{"compound": "AsSbSeTe2", "system": "atomically thin sheet", "method": "DFT (PBE)", "conduction band minimum below the vacuum level [eV]": 4.27}
{"compound": "ZrSSe", "system": "atomically thin sheet", "method": "r2SCAN meta-GGA", "remark": "doubtful", "conduction band minimum below the vacuum level [eV]": 5.08}
{"compound": "ScBCO", "system": "atomically thin sheet", "method": "HSE03", "remark": "doubtful", "conduction band minimum below the vacuum level [eV]": 3.83}
{"compound": "Bi5SbSeTe8", "system": "atomically thin sheet, biaxially strained in plane by +1%", "method": "DFT (PBEsol)", "conduction band minimum below the vacuum level [eV]": 4.68}
{"compound": "GeS", "system": "atomically thin sheet, biaxially strained in plane by +2.4%", "method": "DFT (PBE)", "remark": "doubtful: it relaxed to a cell whose proportions differ from the given one's by over 8%", "conduction band minimum below the vacuum level [eV]": 3.27}
{"compound": "HfNBr", "system": "atomically thin sheet", "method": "DFT (PBE)", "conduction band minimum below the vacuum level [eV]": 4.25}
{"compound": "TlI", "system": "sheet", "method": "DFT (PBE)", "conduction band minimum below the vacuum level [eV]": 2.46}
{"compound": "Sb2Te3", "system": "atomically thin sheet, biaxially strained in plane by +3%", "method": "HSEsol", "conduction band minimum below the vacuum level [eV]": 4.89}
{"compound": "GeSe", "system": "atomically thin sheet, uniaxial ΔL/L_0 = +0.8% along the in-plane direction orthogonal to a shortest lattice vector", "method": "DFT (PBE)", "remark": "doubtful", "conduction band minimum below the vacuum level [eV]": 3.80}
{"compound": "W2Se3Te", "system": "sheet", "method": "DFT (PBEsol)", "remark": "doubtful", "conduction band minimum below the vacuum level [eV]": 3.44}
{"compound": "SnO", "system": "sheet", "method": "DFT (PBE)", "conduction band minimum below the vacuum level [eV]": 2.05}
{"compound": "SnGeSSe", "system": "atomically thin sheet, uniaxial ε = -1% along the shortest lattice translation", "method": "HSE06@PBE", "conduction band minimum below the vacuum level [eV]": 3.57}